According to r²SCAN, Ir3Zn2Ga (space group Cmmm) has an interband ε2 (0.5 eV) of 34, an interband ε2 (0.75 eV) of 15, an interband ε2 (1 eV) of 8.2, an interband ε2 (1.25 eV) of 5.5, an interband ε2 (1.5 eV) of 4.9 and an interband ε2 (2 eV) of 9.1. According to r²SCAN, HoNi2Si2 (space group I4/mmm) has an electrons per atom (filled shells, Ho 5d) of 2.3, a band centre from the Fermi level (filled shells, Ho 5d) of -3.01 eV, an electrons per atom (filled shells, Ni 3d) of 8.9, a band centre from the Fermi level (filled shells, Ni 3d) of -2.38 eV, an electrons per atom (filled shells, Si 3p) of 3.1 and a band centre from the Fermi level (filled shells, Si 3p) of -3.73 eV.